We ran LDA on MgPb₃S₄ (space group C2/m, #12) and found that its electron effective mass is 0.24 m₀. We ran SevenNet-l3i5 (machine-learned potential) on CaCuSn (space group P4/nmm, #129) and found that its E_f is -0.4 eV atom⁻¹. When Mo₂BSi (space group P6₃/mmc, #194) is calculated with r²SCAN+SOC, the V/N is 13 A^3/atom. We ran PBEsol on Ru2PtNi (space group Pmmm) and found that its computed band-gap energy is 0.0 eV. We ran r2SCAN on Pb₄CdS₃Se₂ (space group I4mm, #107) and found that its lowest ω_opt(Γ) (< 0 if imaginary) is -25.41 cm⁻¹. When Sr₃SnSe₄ (space group Pm-3m, #221) is calculated with PBEsol, the harmonic mean of the directional hole effective masses is 0.053 m₀, the G_VRH is 27.14 GPa, the Young's modulus (Voigt–Reuss–Hill average) is 68.26 GPa, the ω_max(Γ) of the simulation cell is 158.1 cm⁻¹, the isotropic Poisson ratio (VRH) is 0.258 and the speed of sound (longitudinal, polycrystalline) is 4.083 km/s. When In₄N₃As (space group P3m1, #156) (-1.2% uniaxial strain along [0001]) is calculated with SOGGA, the energy difference ΔE with respect to the unstrained lattice is 1.204 meV per atom and the σ_uniaxial (tensile > 0) is -1.699 GPa. We ran r2SCAN on CdZn2Te3 (space group Cc) (-1.5% biaxial strain in the (001) plane) and found that its V/N is 30 A^3/atom. We ran PBEsol on CaSiN₂ (space group I-42d, #122) and found that its electron effective mass is 1.31 m₀. We ran PBEsol on CsLiCdS2 (space group P3m1) and found that its computed band-gap energy is 1.6 eV. When LaPtSn (space group P-6m2) is calculated with r2SCAN (remark: without LO-TO splitting), the highest optical phonon frequency at Γ is 172 cm⁻¹. When InBr₂Cl (space group P1, #1) is calculated with HSE06+D3(BJ), the E_f is -1.2 eV atom⁻¹. When HfTiWSn (space group P4mm, #99) is calculated with SOGGA, the electronic DOS in a window of about ±0.2 eV centered on the Fermi energy is 0.543 states/eV per atom and the average vF is 3.469 10⁵ m/s. We ran rMS-RPBEl on CrB-type YSi and found that its V/N is 22 A^3/atom. We ran PET-MAD-S 1.6 (machine-learned potential) on MgZn2O3 (space group I-4m2) and found that its V/N is 12 A^3/atom. When PtPd (space group Pmmn, #59) is calculated with BEEF-vdW, the electronic DOS in a window of about ±0.2 eV centered on the Fermi energy is 2.127 states/eV per atom, the average vF is 2.429 10⁵ m/s, the Drude plasma energy ħω_p averaged over directions is 6.193 eV and the direction-averaged ρλ is 5.258 10⁻¹⁶ Ω m². When In₅GaSb₆ (space group P-4m2, #115) is calculated with PBEsol, the lowest ω_opt(Γ) (< 0 if imaginary) is 30.52 cm⁻¹, the average lattice thermal conductivity at room temperature is 8.569 W/(m K), the lattice thermal conductivity κ⊥ (normal to c) at room temperature is 9.267 W/(m K) and the average lattice thermal conductivity of the isotopically pure crystal at room temperature is 8.617 W/(m K). When Zr3Pd4Sb4 (space group I-42m) is calculated with HSE06, the electron effective mass is 0.42 m₀. When ZnGa₂Te₄ (space group P-42m, #111) is calculated with PET-OMAD-S (machine-learned potential), the V/N is 30 A^3/atom. When Ca₄Cu₃AuGa₂ (space group Cm, #8) (+2% biaxial strain in the (001) plane) is calculated with PBEsol, the V/N is 21 A^3/atom. When Ti₄RuCu (space group P4/mmm, #123) (on the lattice of Ti4RuAg) is calculated with HSE06, the electronic DOS in a window of about ±0.2 eV centered on the Fermi energy is 0.482 states/eV per atom. When InGa₆As₅Sb₂ (space group Imm2, #44) (at 3 GPa) is calculated with PBEsol (remark: without LO-TO splitting), the highest optical phonon frequency at Γ is 271 cm⁻¹. When PbSnTe₂ (space group R3m, #160) (-2.4% uniaxial strain along [1-100]) is calculated with r²SCAN+rVV10, the V/N is 34 A^3/atom. We ran r²SCAN+SOC on CdLaPt₂Al₂ (space group P-3m1, #164) and found that its E_f is -0.9 eV atom⁻¹.